Computed values

Within RPBE, Sn at the Σ3 (111)[1-10] symmetric tilt grain boundary in bcc W (1.44 solute atoms per nm²) (remark: the same calculation in r2SCAN missed its lab check) is found to have a min. E_seg, E(most stable segregation site) − E(most stable site in bulk W) of -1.54 eV.